r2SCAN meta-GGA predicts that VSn (space group #191) (-1% biaxial strain in the (10-10) plane) has a cell volume per atom of 19.5 Å³/atom. HSE06 hybrid DFT predicts that Hg3ZnTe4 (space group #25) has a calculated band-gap energy of 0.36 eV.